DFT results

Compound, Symmetry, Functional, Result
MgMn2(PO4)2, C2/c, r2SCAN+U, electron effective mass at 5° from the normal to the ab plane 0.53 m_e; effective mass of electrons in the plane perpendicular to that direction 0.52 m_e
K2Mn3O7, P-1, HSE06, size of the largest magnetic moment inside any manganese atomic sphere 2.60 Bohr magnetons
Sr3Ag2Sn3, Cmcm, r2SCAN, "mean ε2 over 800–2500 nm (interband only, no Drude term) 16"
YPd2Ga, Pnma, r2SCAN, unscreened intraband plasma energy 3.55 eV; smallest principal Drude plasma energy ħω_p 2.90 eV; energy of the lowest plasmon mode 12.43 eV; Q_LSP (−ε′/ε″) at 633 nm 0.19; opaque-surface solar absorptance α_sol 43 %; visible transmittance T_vis at a film thickness of 10 nm 29 %
Sr2Cu3ZnAs4, P-4m2, r2SCAN, reflectance at 450 nm 42 %; reflectance at 550 nm 39 %; reflectance at 633 nm 34 %; reflectance at 650 nm 33 %
KAg3O2, Ibam, r2SCAN + SOC, spin-orbit-induced spin splitting in the valence band 0.00 meV; α (VB spin splitting) 0.00 eV Å; SOC-induced conduction-band spin splitting 0.00 meV; conduction-band spin-splitting coefficient α 0.00 eV Å
Zn3SnF8, Cm, r2SCAN, mean Bader effective charge Q_B of Zn 1.51 e; mean Bader effective charge Q_B of Sn 1.63 e; mean Bader effective charge Q_B of F -0.77 e
BaNpTiO6, P-31c, r2SCAN+U, size of the Ti NMR quadrupolar coupling C_Q 0.187 MHz; max. NQR freq. (Ti) 0.040 MHz; EFG tensor eigenvalue V_zz for O 2.03 ×10²¹ V/m²; η of the EFG at O 0.95; size of the O NMR quadrupolar coupling C_Q 1.26 MHz; max. NQR freq. (O) 0.336 MHz